Calculated properties

Calculations on the reaction HCl(g) → HCl(surface, split or whole) on AlN(10-10), with one NH2 on each top Al and one H on each top N, after adsorbing 2.2 HCl per nm² (0.93 nm² cell) with r2SCAN+rVV10 (remark: not checked against measurements) yield an average reaction energy from zero to this coverage of -1.69 eV and an average reaction energy from 1.1 per nm² to this coverage of -1.78 eV.
Calculations on the gas-phase reaction ZrF4 + CH3OH → Zr(CH3O)F3 + HF with transition-state theory with Eckart tunneling on PBE0-D3(BJ)//ωB97X-D3(BJ) (remark: the same calculation in ωB97M-V missed its lab check on rates; overstated, as the saddle lies below the reactants) yield a log10 of the high-pressure-limit rate constant (cm³ molecule⁻¹ s⁻¹) at 100 °C of -13.6, a log10 of the high-pressure-limit rate constant (cm³ molecule⁻¹ s⁻¹) at 200 °C of -13.5, a log10 of the high-pressure-limit rate constant (cm³ molecule⁻¹ s⁻¹) at 300 °C of -13.5 and a log10 of the high-pressure-limit rate constant (cm³ molecule⁻¹ s⁻¹) at 400 °C of -13.5.
With r2SCAN+rVV10//rev-vdW-DF2, we obtain for breakdown of CH2CCH2 already adsorbed on copper (111) into CH2C* and CH2* (remark: the same calculation in rev-vdW-DF2 missed its lab check) an E_a from the adsorbed reactant of 1.24 eV and an E_a,app (from the gas-phase reactant) of 0.24 eV.
Calculations on the (110) surface of HfSi (Pnma) (outer planes as cut: Si/Si/Hf/Hf at depths of 0.0/0.3/0.7/1.2 Å, axes: 6.9 × 3.8 × 5.2 Å) with rev-vdW-DF2 (remark: not checked against measurements) yield an E_vac − E_F of 4.97 eV.